Computed values

A Zr-on-Sc substitution (ZrSc) in tetragonal ScMnRh2 [P4/mmm, tetragonal] (1 in every 8 substituted) was studied in DFT (LDA) (remark: doubtful: it includes the strain energy of another functional's geometry), where its substitution energy E_sub equals 0.3 eV.

Within hybrid DFT (HSE06), a Cu-on-Nb substitution (CuNb) in tetragonal Nb4O5 [P42/nmc, tetragonal] (1 in every 16 substituted) (remark: doubtful: it includes the strain energy of another functional's geometry) is found to have a substitution energy E_sub of 3.6 eV.

Within r2SCAN+SOC, a Cu-on-Mg substitution (CuMg) in tetragonal Mg2Sc3Hf [P4/mmm, tetragonal] (1 in every 8 substituted) is found to have a substitution energy E_sub of 0.2 eV.

Within PET-OMAD-S (machine-learned potential), a Ga-on-Zn substitution (GaZn) (site 2 of 3) in orthorhombic BaZn5 [Cmcm, orthorhombic] (1 in every 20 substituted) is found to have a substitution energy E_sub of -0.2 eV.

An Ag-on-Hg substitution (AgHg) (site 2 of 4) in monoclinic Cd3Hg4Te7 [Cm, monoclinic] (1 in every 8 substituted) was studied in PET-OMAD-S+D3(BJ) (machine-learned potential), where its substitution energy E_sub equals 0.6 eV.

A K-on-La substitution (KLa) (next to 4 Cu, 10 Ge and 1 Pt) in monoclinic La2PtCuGe4 [C2, monoclinic] (1 in every 8 substituted) was studied in DFT (r2SCAN), where its substitution energy E_sub equals 2.7 eV.

Within DFT (PBEsol), a K-on-Ba substitution (K(Ba)) (10-fold site) in tetragonal Ba3VO5 [I4/mcm, tetragonal] (1 in every 12 substituted) is found to have a substitution energy E_sub of 0.8 eV.

Cl substituting for S in SiSSe [P-1] (1 in 12) was studied in DFT (LDA) (remark: doubtful: it includes the strain energy of another functional's geometry), where its substitution energy E_sub equals 0.8 eV.

A Fe-on-In substitution (FeIn) in Cu3Au-type Pt3In (1 in every 8 substituted) was studied in SevenNet-0 (machine-learned potential), where its substitution energy E_sub equals 1.0 eV.

A Zn-on-Cu substitution (ZnCu) (next to 8 Cu and 4 Rh) in triclinic Rh2Cu5 [P-1, triclinic] (1 in every 20 substituted) was studied in hybrid DFT (HSE06), where its substitution energy E_sub equals -0.8 eV.

Within DFT (LDA), Zn substituting for Al in Al6Ge5 [R-3c] (1 in 24) (remark: doubtful: it includes the strain energy of another functional's geometry) is found to have a substitution energy E_sub of 0.4 eV.

Within DFT (LDA), a Mo-on-Se substitution (MoSe) (site 2 of 2) in γ-GaSe (1 in every 14 substituted) (remark: doubtful: it includes the strain energy of another functional's geometry) is found to have a substitution energy E_sub of 5.3 eV.

Within DFT (PBEsol), Ir substituting for Rh in Mg3Rh3In [R-3m] (1 in 12) is found to have a substitution energy E_sub of 0.5 eV.

Se substituting for Te in Y4As3Te [P63/mmc] (1 in 6) was studied in DFT (LDA) (remark: doubtful: it includes the strain energy of another functional's geometry), where its substitution energy E_sub equals -0.6 eV.

A Ge-on-Ga substitution (GeGa) (site 2 of 4) in trigonal Ga4Al2P3Sb3 [P3m1, trigonal] (1 in every 12 substituted) was studied in MACE-MPA-0 (machine-learned potential), where its substitution energy E_sub equals 0.7 eV.

Sr substituting for Ca in BaCaAg2Zn2 [C2/m] (1 in 4) was studied in DFT (PBEsol) (remark: doubtful: it relaxed to a cell whose proportions differ from the given one's by over 8%), where its substitution energy E_sub equals 0.3 eV.